First-principles data

## SnBSe3 (space group P1)
r²SCAN+rVV10 results
B–Se nearest-neighbor distance: 2.04 Å
Sn–Se nearest-neighbor distance: 2.66 Å